In2SbP [P-4m2, No. 115] by HSE06 (remark: doubtful: it includes the strain energy of another functional's geometry) -> ΔE_mix vs. F-43m InP and F-43m InSb 52.36 meV atom⁻¹